| Crystal | Space group | System | Theory | Remark | Result |
|---|---|---|---|---|---|
| homogeneous gas-phase protolytic reaction between TaBr₂Cl₃ and HCl producing TaBrCl₄ and HBr | - | - | CCSD(T)//ωB97X-D3(BJ) | the same calculation in ωB97M-V missed its lab check on activation energies; its basis overbinds saddles with such heavy atoms, so the barrier is probably too low | ΔH‡(298 K) relative to separated reactants on the singlet surface 13.9 kJ/mol |
| monoclinic HfO₂ | P2₁/c | Nb_Hf-Hᵢ pair, charge -1, spin 1/2, about C1 symmetry, nucleus: Nb with 1 H at 1.76 Å and 7 O at 2.08 to 2.32 Å, part of the defect and with the most spin | DD-PBE0 on HSE06 geometries | - | local spin population from Voronoi analysis 0.787 electrons |
| AlN | - | point defect Li_Al, charge -1, spin 1/2, about C3v symmetry, nucleus: Al with 4 N at 1.85 to 1.91 Å, 4.92 Å from the atom with the most spin, mean of 3 alike | HSE | the isotropic part lacks core polarization | isotropic component of the aluminum-27 hyperfine interaction 1.14 MHz; ²⁷Al anisotropic hyperfine constant b (A∥ = a + 2b) 0.61 MHz |
| amorphous In-Ga-Zn-O (In:Ga:Zn = 1:4:1) | - | O atom (bonded to 3 Ga; 2.53 Å from the defect) at interstitial H (charge +1; as a hydroxyl; nearest metals Ga at 2.5 Å, Ga at 2.5 Å, Ga at 2.8 Å, Ga at 2.8 Å and In at 3.0 Å) | r²SCAN | such values missed their lab check; a learned potential made the glass | oxygen-17 quadrupolar coupling C_Q 5.61 MHz; EFG asymmetry parameter η 0.32 |
| amorphous InZnO_x (In/Zn = 1/5) | - | O atom (neighbours Zn at 1.88 Å (which has 4 O), Zn at 2.00 Å (4 O), In at 2.03 Å (5 O); 2.5 Å from the defect) at interstitial H (charge -1; as H on metal; nearest metals Zn at 1.7 Å, Zn at 1.7 Å, Zn at 2.1 Å, Zn at 2.6 Å and In at 3.1 Å) | HSE06 ΔSCF on r²SCAN geometries | not checked against measurements; a learned potential made the glass; usually not the lowest form at this charge; without the cell's charged background, about 0.2 eV higher per unit of positive charge | O 1s core-level binding energy shift relative to the O average in the defect-free film -0.99 eV |
| MgO | - | B_Mg-Ti_Mg pair, charge -1, spin 1, about Cs symmetry, nucleus: Ti with 6 O at 2.08 to 2.28 Å and 1 B at 2.17 Å, part of the defect and with the most spin | PBEsol on HSE06 geometries | transition-metal guests' couplings missed their lab check; much of the isotropic part may be the PAW potential's error; the orbital term is left out, and may be large | ⁴⁷Ti isotropic hyperfine coupling constant 21.6 MHz |
| bare (110)-oriented tantalum surface | - | surface Ta atom (bonded to 10 Ta, and to Cl of the adsorbate; level with the adsorbate-free surface's top heavy atom; one of 5 alike) beside the adsorbed product of the step WCl5 → WCl4* + Cl*, coverage 0.81 per nm² | PBEsol ΔSCF on r²SCAN+rVV10 geometries | its lab check passed, but had no case like this; the product may have lower forms | Ta 4f7/2 binding energy (referenced to the Fermi level, calibrated to one measured line) 21.97 eV; Ta 4f7/2 CLS relative to the substrate component 0.41 eV |
| 4H-SiC(112̄0) with 14.9 O per nm² adsorbed onto the initially bare surface | - | reaction 1/2 O2(g) → O(surface), 1.07 nm² cell | RPBE//r²SCAN+rVV10 | r2SCAN+rVV10 missed its lab check on metals; a lower structure may exist; a rebuilt layer, which a real surface needn't reach | mean reaction energy between zero coverage and this coverage -3.39 eV; mean differential reaction energy over the coverage step from 7.5 per nm² to this coverage -2.92 eV |